NbOBr2 [C2], sheet, 2 layers; r2SCAN+D3(BJ)-ATM; electron affinity 4.8 eV
Ru2PtCuAl2 [Cmmm], neutral Al-on-Cu antisite, 24-atom cell, from the pure elements; rev-vdW-DF2 (remark: doubtful: it includes the strain energy of another functional's geometry); formation energy -2.4 eV
tetragonal ScPtAu [I4mm, No. 107]; LDA+SOC; density of states within about 0.4 eV of the Fermi level 0.499 states/eV per atom
monoclinic VSn2TaSe8 [P2/m, No. 10], Se-site Sb (next to 1 Sn and 2 Ta), substitution level 1/16; SevenNet-l3i5 (machine-learned potential) (remark: doubtful: it includes the strain energy of another functional's geometry); substitution energy 1.6 eV
monoclinic SnGeSSe3 [C2/m, No. 12], neutral Se antisite on the Sn site, 24-atom simulation cell, with respect to the elemental phases; vdW-DF3-opt1 (remark: doubtful: it includes the strain energy of another functional's geometry); formation energy 1.6 eV
tetragonal Ag2TeI4 [I4/m, No. 87], (100) surface plane, 12.0 Å thick film; HLE17; electron affinity 6.5 eV
orthorhombic Ba3SrIr2O8 [Amm2, No. 38]; LDA (remark: doubtful: it includes the strain energy of another functional's geometry); energy of mixing from Ba2IrO4 and Sr2IrO4 in the I4/mmm structure 5.522 meV/atom
tetragonal Ag8Sn [I4/mmm, No. 139]; vdW-DF2; calculated band gap 0.0 eV
2H-Ag, substitutional Pd, substitution level 1/36; r2SCAN+SOC (remark: doubtful); substitution energy -0.2 eV
trigonal ScInCrWO8 [P3m1, No. 156]; r2SCANh; onset of strong absorption (10 per μm) 3.261 eV; reflectance at 589 nm 13.11 %; refractive index at 589 nm 2.135; extinction coefficient at 589 nm 0.000; refractive index at 193 nm 2.116; extinction coefficient at 193 nm 0.832
stannite Cu2HgSiTe4 [I-42m], (100) surface, 15.2 Å film; HSE12; calculated band gap 0.5 eV
hexagonal Ti3C2Si [P63/mmc, No. 194], Ti-site Al (6-fold site), substitution level 1/24; PET-OMAD-S (machine-learned potential); substitution energy 2.8 eV